r2SCAN predicts that HfPt2Au [Pmmn] has an average interband ε₂ between 800 and 2500 nm of 20. r2SCAN predicts that Zr2Pt3Si4 [Cmce] has an average interband ε₂ between 800 and 2500 nm of 29. r2SCAN+rVV10 gives CaBi [C2/m] an average interband ε₂ between 800 and 2500 nm of 7.4. r2SCAN predicts that Sc6Co2Si [Immm] has an average interband ε₂ between 800 and 2500 nm of 38. r2SCAN predicts that Sr10Al4Si6O [Immm] has an average interband ε₂ between 800 and 2500 nm of 8.9. r2SCAN predicts that BaMn2Al9 [P6/mmm] has an average interband ε₂ between 800 and 2500 nm of 21. r2SCAN gives Sc4GeSbSe2 [P2/m] an average interband ε₂ between 800 and 2500 nm of 7.0. r2SCAN gives Sc6C2SeS3 [C2/m] an average interband ε₂ between 800 and 2500 nm of 7.7. r2SCAN+rVV10 gives Sr2Zn2Bi3 [Cmcm] an average interband ε₂ between 800 and 2500 nm of 15. r2SCAN gives Pd2Pt2Au3 [C2/m] an average interband ε₂ between 800 and 2500 nm of 53. r2SCAN gives Sc3Pd3Ge2Si [P-62m] an average interband ε₂ between 800 and 2500 nm of 19. r2SCAN predicts that YPdAu2 [Pmmn] has an average interband ε₂ between 800 and 2500 nm of 25.